First-principles data

K3Sr7V3O12(SO4)3F2 (P3, no. 143), start: r²SCAN
functional: derived from DFT (r2SCAN)
energy gap Eg of the r²SCAN calculation used as input to G₀W₀: 4.62 eV